Computed values

* TiV3 (P4/nmm): r²SCAN volume 14.4 Å^3/atom
* ZrNbC2 (R-3m), pair: Nb Zr: a learned potential lowest two-atom swap energy from a machine-learned potential (MLIP-relaxed cells, no DFT relaxation) 0.20 eV, lowest alternative site-ordering energy with the crystal as zero, by MLIP on cells optimised with the MLIP and not DFT (smallest cells, or any cell when clearly below zero) 11 meV per atom
* Mg₂Ga₂Te₂S₃ (P-3m1), temperature: 600, bands: hse06, carriers: holes, doping: 19: perturbation theory (r2SCAN) high-frequency dielectric constant used as input to AMSET 6.5
* Y₂Ti₃O₉ (Pnma): HSE net magnetization 0.00 Bohr magnetons per atom
* D03 TaW₃, (110) facet: r²SCAN work function Φ 4.78 eV
* ordered Mg₀.₅Cd₀.₅Te (P-4m2): r2SCAN+rVV10 (remark: without LO-TO splitting) top zone-centre optical mode 260 cm^-1
* spinel Co3Se4 (Fd-3m): r2SCAN+rVV10 density ρ 6.68 g/cc, energy relative to competing phases -21 meV per atom, cohesive energy 4.03 eV atom⁻¹; vs measured: density 6.17 g/cm³ (bornhardtite)
* Mg₅Ag₃ (I4/mcm), (411) facet: r²SCAN work function Φ 3.85 eV
* Hf2ZrN4 (Cmcm): a calculation of effective masses (r2SCAN on HSE06's structure, without spin-orbit coupling) vertical energy spacing from the valence band edge to the next band below 0.34 eV
* AgMg₂GaSe₄ (Pmn2₁), temperature: 600, bands: hse06, carriers: electrons, doping: 19: strained cells' stresses (r2SCAN) longitudinal modulus M passed to AMSET 76 GPa
* SbTe (P-3m1): r2SCAN, from the Fermi surface average Drude plasma frequency 0.46 eV
* Nd₃NSe₃ (Pnma): HSE (remark: 4f levels left out) theoretical smallest valence-to-conduction band separation at the same k-point 1.70 eV, theoretical fundamental gap including spin–orbit effects 1.64 eV
* Ag₄(SO₄)Se (P2₁3), (100) facet: r²SCAN VBM depth below vacuum 6.26 eV
* Sc₂SbTe (P-6m2): r²SCAN net magnetization 0.00 Bohr magnetons per atom
* Sr₂Ag₅Al₅ (Pmmm): r²SCAN net magnetization 0.00 Bohr magnetons per atom
* AgGaSnSe₄ (I-4): HSE06+D3 enthalpy of formation -0.48 eV atom⁻¹
* Ca₂TeCl₂ (P-3m1): r2SCAN+rVV10 volume 27.6 Å^3/atom
* Mo12Co17 (R3m): r²SCAN theoretical bandgap energy 0.00 eV
* ZnInAlS₄ (I-4), temperature: 300: Boltzmann equation in the hybrid HSE06 mean phonon thermal conductivity at 300 K from Boltzmann transport with the HSE06 hybrid functional 10.95 W/(m K), HSE06 Boltzmann-transport lattice thermal conductivity κ_l along the poorest-conducting direction at 300 K 10.42 W/(m K), HSE06 Boltzmann-transport lattice thermal conductivity anisotropy (highest/lowest direction) at 300 K 1.15, HSE06 mean relative line width of the phonon modes at 300 K from the Peierls-Boltzmann equation 1.30 %, wave-like tunneling fraction of κ_L at 300 K from the Boltzmann transport equation with HSE06 1.00 %
* BaCu₂O₂ (I4₁/amd): r2SCAN+U+rVV10 density ρ 6.10 g/cc, energy relative to competing phases -39 meV per atom
* Sc₄In₂O₉ (P-3c1): r²SCAN (remark: without LO-TO splitting) top zone-centre optical mode 676 cm^-1
* MgTe (F-43m), temperature: 600, bands: hse06, carriers: electrons, doping: 19: strained cells' stresses (r2SCAN) longitudinal modulus M passed to AMSET 61 GPa
* SrLa₂Te₄ (I-42d), temperature: 300, mass of: Sr, mass: 138.9: Boltzmann equation in r2SCAN, with Sr's mass set to 138.9 wave-like tunneling fraction of the lattice thermal conductivity at 300 K from the Boltzmann transport equation in r2SCAN with the mass of one element altered 18.59 %, four-phonon contribution to the total scattering rate of heat-carrying phonons at 300 K with one element's mass modified (BTE, r2SCAN) 9.4 %, phonon MFP at 50% κ_L accumulation at 300 K from the r2SCAN BTE with the atomic mass of one element modified 8.2 nm, r2SCAN phonon thermal conductivity in the a direction at 300 K from Boltzmann transport theory with one element's mass artificially altered 1.01 W/(m K), κ_L along b at 300 K (r2SCAN, phonon BTE, modified mass for one element) 1.01 W/(m K), κ_L along c at 300 K (r2SCAN BTE, mass of one atomic species changed) 1.01 W/(m K)
* KInTe₂ (I4/mcm): r2SCAN+rVV10 net magnetization 0.00 Bohr magnetons per atom
* Cs₃Sn₂I₇ (I4/mmm): r2SCAN+rVV10 density ρ 4.29 g/cc, energy relative to competing phases 27 meV per atom, cohesive energy 2.76 eV atom⁻¹
* zinc-blende SiC: Meep, on r2SCAN with the gap of HSE06 wire-grid extinction ratio (ER) at λ = 193 nm 14.6 dB, TM transmittance of the wire-grid polarizer at 193 nm 5 %
* A15 Zr3Au (Pm-3n), (221) surface: r²SCAN surface formation energy 1.90 J/m²
* Ti8ON7 (Fm-3m): r²SCAN minimum over directions of the phonon-limited resistivity ρ at 300 K (r2SCAN, with SOC correction if any) 31.88 μΩ cm
* LiNiNbO4 (P4122): r2SCAN+U bulk modulus B 110 GPa
* Pd₁₃Te₂ (P-1): r2SCAN, with independent particles extinction coefficient κ of the film at a wavelength of 193 nm 1.47, real part of the film's complex refractive index at 193 nm 1.39, film thickness required to reach an optical density of 3 at 193 nm 75 nm
* Ba₂In₂Sb₃ (C2/m): r2SCAN, from the Fermi surface average Drude plasma frequency 1.42 eV
* TlYS2 (R-3m): r²SCAN high-frequency dielectric constant ε_∞ (r2SCAN) 6.50